{"formula": "InGaZnO4 (amorphous, quench rate = 3 K/ps)", "case": "Zn atom (bonded to 4 O at 1.91 to 2.24 Å), defect-free, melt-quenched sample 3", "xc": "r2SCAN with semicore states", "remark": "such values missed their lab check; a learned potential made the glass; the sign means little, as η is near 1", "C_Q(⁶⁷Zn) [MHz]": -33.6}